ZrCuSiAs-type LaZnAsO (space group P4/nmm)
functional: r2SCAN+rVV10
volume: 19 Å³ per atom

HfFeIr2Co2AlGa (space group P-4m2, No. 115), 1/1 superlattice
functional: HSEsol
net magnetic moment: 0.8 μB per atom